{"formula": "HCHO on Si-terminated Mo5Si3(110)", "xc": "rev-vdW-DF2", "remark": "this method missed its lab check", "binding energy to the surface (negative if bound) [eV]": -1.92, "energy of formation from CH4(g), H2O(g) and H2(g) [eV]": 0.42}
{"formula": "bare NiAl(110)", "case": "surface Al atom (bonded to 6 Ni and 3 Al, and to O of the adsorbate; 0.2 Å above the adsorbate-free surface's top heavy atom) beside intact adsorbed MoOCl4, coverage 1.08 per nm²", "xc": "PBEsol ΔSCF on r2SCAN+rVV10 geometries", "remark": "its lab check passed, but had no case like this; may be in another magnetic state; its calibration, in a metal, may not carry over; at best metastable, as a reacted form is lower", "binding energy Eb of the aluminum 2p3/2 level with respect to the Fermi energy after calibration to one experimental line [eV]": 72.77}
{"formula": "Fe + Xe system (two neutral atoms in free space)", "case": "lowest electronic state found, spin-unrestricted", "xc": "scalar-relativistic r2SCAN", "mean-square total spin ⟨S²⟩ at a distance of 0.7 Å": 0.00, "mean-square total spin ⟨S²⟩ at a distance of 0.8 Å": 0.00, "mean-square total spin ⟨S²⟩ at a distance of 0.9 Å": 0.00, "mean-square total spin ⟨S²⟩ at a distance of 1 Å": 0.00, "mean-square total spin ⟨S²⟩ at a distance of 1.1 Å": 0.00, "mean-square total spin ⟨S²⟩ at a distance of 1.2 Å": 2.01}
{"formula": "α-cristobalite SiO2(101) with 4.9 single silanols per nm²", "case": "Si atom (in H3OSi; bonded to 2 H and O, and to O of the surface) of the adsorbed product of the step O-SiH2I* + H2O → O-SiH2(OH)* + HI (earlier: SiH2I2 binds at O-H and loses I as HI), coverage 0.61 per nm²", "xc": "r2SCAN ΔSCF on r2SCAN+rVV10 geometries", "remark": "its lab check passed, but had no case like this; the product may have lower forms", "EB(Si 2p3/2) (adsorbate-free surface E_vac = 0, calibrated to one experimental line) [eV]": 107.83, "ΔEB(Si 2p3/2) relative to the substrate line [eV]": -0.81, "Si 2p3/2 CLS in the initial-state approximation, relative to the substrate peak [eV]": -1.01, "Si 2p3/2 final-state shift vs. the substrate line [eV]": 0.20}
{"formula": "reaction cyclo[C(CCH)CCHCHCHCH]* → cyclo[C(C)CCHCHCHCH]* + CH* on Mo(110) precovered with 10.7 O per nm²", "case": "1.12 nm² cell", "xc": "rev-vdW-DF2", "remark": "not checked against measurements; the layer rearranges into a higher form than its reference, and a lower one may exist; the layer has a lower arrangement that the search missed", "ΔE_rxn (species adsorbed separately) [eV]": -0.16}
{"formula": "clean TiN(100)", "case": "F atom (bonded to Mo; 3.9 Å above the adsorbate-free surface's top heavy atom) of intact adsorbed MoF6, coverage 0.86 per nm²", "xc": "PBEsol ΔSCF on r2SCAN+rVV10 geometries", "remark": "its lab check passed, but had no case like this", "binding energy Eb of the fluorine 1s level with respect to the Fermi energy after calibration to one experimental line [eV]": 682.97}
{"formula": "the asymmetric 27.8° grain boundary (2 -8 7)/(-10 4 1) (Σ13) in bcc W", "xc": "r²SCAN", "Vxs/A [Å]": 0.26, "min. W-W interatomic distance, d_min [Å]": 2.48}
{"formula": "indium zinc oxide (amorphous, 1 In per 3 Zn)", "case": "Zn atom (bonded to 4 O; 2.60 Å from the defect) at interstitial H (charge +1; as a hydroxyl; nearest metals Zn at 2.5 Å, In at 2.6 Å, Zn at 2.6 Å, Zn at 2.6 Å and Zn at 2.6 Å)", "xc": "r²SCAN", "remark": "not checked against measurements; a learned potential made the glass; without the cell's charged background, about 0.2 eV higher per unit of positive charge; with the core hole its sign may differ", "Zn 1s binding energy shift in the initial-state approximation, relative to the Zn mean in the pristine film [eV]": 0.29, "Zn 1s binding energy shift without final-state effects, relative to the same atom in the absence of the defect [eV]": 0.04}
{"formula": "indium zinc oxide (amorphous, 2 In per 1 Zn)", "case": "H atom (neighbours In at 1.91 Å (which has 3 O), Zn at 1.99 Å (4 O), Zn at 2.07 Å (4 O); nearest O at 2.47 and 2.48 Å) at an O vacancy holding one H (charge 0; as H on metal; the missing O was bonded to 3 In; nearest metals In at 2.0 Å, In at 2.0 Å, In at 2.7 Å, In at 3.4 Å and In at 3.5 Å)", "xc": "r²SCAN", "remark": "not checked against measurements; a learned potential made the glass; it may ionize in a larger cell; this form is never the stable one in HSE06", "¹H isotropic hyperfine coupling constant [MHz]": 54.9, "¹H hyperfine coupling tensor principal component (smallest in magnitude) [MHz]": 53.7, "principal ¹H hyperfine coupling constant of intermediate magnitude [MHz]": 54.0, "¹H HFCC (largest-magnitude principal component) [MHz]": 57.0}
{"formula": "RuAl", "sg": "Pm-3m", "case": "H migration by the interstitial mechanism", "xc": "r2SCAN+rVV10 on rescaled r2SCAN geometries", "remark": "not checked against measurements", "3D migration energy barrier Em without zero-point correction [eV]": 0.19, "3D diffusion barrier with r2SCAN zero-point correction [eV]": 0.13}
{"formula": "Ge(111):H (1 H per top Ge)", "case": "etch step (*Ge)3GeF + HF(g) + HF(g) → (*Ge)2GeF2 + *GeH + HF(g) (HF breaking the Ge-Ge back bond, with a second HF as the proton's relay), 1.25 nm² cell", "xc": "rev-vdW-DF2//r2SCAN+rVV10", "remark": "r2SCAN+rVV10 missed its lab check on barriers", "ΔE‡ relative to the adsorbed reactants [eV]": 2.08, "TS energy relative to isolated reactants [eV]": 1.22, "backward activation energy Ea,b (adsorbed products as reference) [eV]": 1.26}
{"formula": "gas-phase dissociation TaCl4(OEt)⁺ → TaCl4 + OEt⁺ (rearranged)", "xc": "ωB97M-V//ωB97X-D3(BJ)", "remark": "not checked against measurements", "energy change on dissociation at 0 K [eV]": 0.53}
{"formula": "gas-phase ion-pair formation e⁻ + Hf(MeCp)(NMe2)3 → Hf(MeCp)(NMe2)2⁺ + NMe2⁻ + e⁻", "xc": "PBE0-D3(BJ)//ωB97X-D3(BJ)", "remark": "not checked against measurements", "thermochemical threshold at 0 K [eV]": 8.49}
{"formula": "oxygen vacancy near the a-SiO2/a-InGaZnO4 interface (model 2)", "case": "5.4 Å into the amorphous SiO2 from interface 1, total charge 0, reaction: Si-Si + H2 → Si-H + H-Si", "xc": "r2SCAN + harmonic transition-state theory", "remark": "one path at one site in one model; may include a change elsewhere in the stack; only H's modes are counted; no tunnelling; not checked against measurements", "H/D KIE for the forward step at 125 °C": 1.8, "H/D KIE for the forward step at 400 °C": 1.9, "kH/kD for the reverse reaction at 125 °C": 2.8, "kH/kD for the reverse reaction at 400 °C": 2.0}
{"formula": "gaseous MoHI2", "xc": "PBE0-D3(BJ)", "broken-symmetry (BS) doublet energy referenced to the quartet [kJ mol⁻¹]": 65.1}
{"formula": "amorphous SiO2 between TiN(001) electrodes with 1.7 more O per nm²", "case": "Si atom (bonded to 5 O at 1.71 to 1.90 Å and 1 N at 1.98 Å; bonded to the added O; 2.1 Å into the amorphous SiO2 from the electrode's outer plane) at interstitial O (2.0 Å into the amorphous SiO2 from the electrode's outer plane) in a stack", "xc": "PBEsol ΔSCF on r2SCAN geometries", "remark": "atoms' shifts narrowly missed their lab check; one small model of the interface; the shift's zero is unsure by a few tenths of an eV; the frozen core made Si's shifts 12% too large in test molecules", "Si 2p core-level shift relative to the mean binding energy 3 to 5.5 Å from the metal in defect-free amorphous SiO2 [eV]": -0.67, "frozen-orbital (initial-state) contribution to the Si 2p BE shift relative to the mean line of defect-free amorphous SiO2 at 3–5.5 Å from the metal [eV]": 0.21, "final-state contribution to the Si 2p core-level shift relative to the average line 3 to 5.5 Å from the metal in defect-free amorphous SiO2 [eV]": -0.88}